| formula | space group | case | theory | remark | surface formation energy [J m⁻²] | measured |
|---|---|---|---|---|---|---|
| CuAuSn | I4/mmm | (100) surface, 8.1 Å film | revPBE | doubtful: it includes the strain energy of another functional's geometry | 0.58 | - |
| tetragonal TiCoNiAl (1 1 0) surface | P4mm, No. 99 | 4.2 Å film | MACE-MPA-0 (machine-learned potential) | - | 1.69 | - |
| Pb4SnSe5 | R-3m | (11-20) surface, 8.7 Å film | PBE | - | 0.24 | - |
| tetragonal SrCu2As2 (1 0 1) surface | I4/mmm, No. 139 | 7.7 Å film | r²SCAN | doubtful: it includes the strain energy of another functional's geometry | 0.66 | - |
| rhombohedral GaAlPSb (11-20) surface | R3m, No. 160 | 6.2 Å film | MACE-MPA-0 (machine-learned potential) | - | 0.49 | - |
| trigonal ordered AlAs0.5Sb0.5 (11-20) surface | P3m1, No. 156 | 6.3 Å film | PET-OMAD-S (machine-learned potential) | - | 0.60 | - |
| tetragonal magnesium acetylide (0 0 1) surface | I4/mmm, No. 139 | 16.9 Å film | r²SCAN | - | 1.09 | - |
| GaAl2P3 | I-4m2 | (100) surface, 7.7 Å film | r²SCAN | doubtful: it includes the strain energy of another functional's geometry | 0.99 | - |
| tetragonal MoGeSi (1 0 0) surface | I4mm, No. 107 | 4.9 Å film | PBE | doubtful: it includes the strain energy of another functional's geometry | 2.21 | - |
| orthorhombic tridymite (silicon dioxide) | C222_1, No. 20 | (1 1 0) face, 13.2 Å film | PBE+D3 | - | 1.88 | SiO2 (phase not stated): mean surface energy = 0.3 J/m² |
| monoclinic PtNi3 (0 0 1) surface | C2/c, No. 15 | 7.3 Å film | PET-OMat-S (machine-learned potential) | - | 2.20 | - |
| rhombohedral CoNiSi4 (11-20) surface | R-3m, No. 166 | 3.8 Å film | LDA | doubtful: it includes the strain energy of another functional's geometry | 1.84 | - |
| wurtzite gallium(III) arsenide (10-10) surface | P6_3mc, No. 186 | 14.0 Å film | r²SCAN | - | 0.62 | GaAs (zinc-blende, F-43m): surface energy = 0.86 J/m² ((110) face) |
| hexagonal indium (10-10) surface | P6_3/mmc, No. 194 | 8.6 Å film | PBE+rVV10L | doubtful: it includes the strain energy of another functional's geometry | 0.45 | In (I4/mmm): mean surface energy = 0.63 J/m² (generally measured just below melting point) |
| monoclinic ordered Ga0.5Al0.5As (0 1 0) surface | Cm, No. 8 | 10.1 Å film | PBEsol | - | 0.76 | - |
| CsCl-type IrGa (1 1 0) surface | Pm-3m, No. 221 | 8.7 Å film | r²SCAN | doubtful: it includes the strain energy of another functional's geometry | 1.35 | - |
| rhombohedral rhodium sesquioxide (0001) surface | R-3c, No. 167 | 9.2 Å film | PET-OMAD-S+D3(BJ) (machine-learned potential) | - | 1.92 | - |
| orthorhombic ordered W0.5Mo0.5 (0 1 0) surface | Imma, No. 74 | 6.7 Å film | PET-OMat-S (machine-learned potential) | - | 3.04 | - |
| marcasite iron disulphide (0 0 1) surface | Pnnm, No. 58 | 6.8 Å film | PBE | doubtful | 1.33 | - |
| rhombohedral CaSiGe (11-20) surface | R3m, No. 160 | 7.8 Å film | r²SCAN+D3(BJ) | doubtful: it includes the strain energy of another functional's geometry | 1.19 | - |
| tetragonal NbGeSb (1 0 0) surface | P4/nmm, No. 129 | 5.5 Å film | PBE | doubtful: it includes the strain energy of another functional's geometry | 1.49 | - |
| CoNiCu | Imm2 | (010) surface, 9.0 Å film | PBE | - | 2.05 | - |
| trigonal AgInSn (11-20) surface | P3m1, No. 156 | 5.2 Å film | PET-OMAD-S (machine-learned potential) | - | 0.55 | - |
| NiAs-type RhBi | P63/mmc | (10-10) surface, 7.2 Å film | PBE | - | 0.76 | - |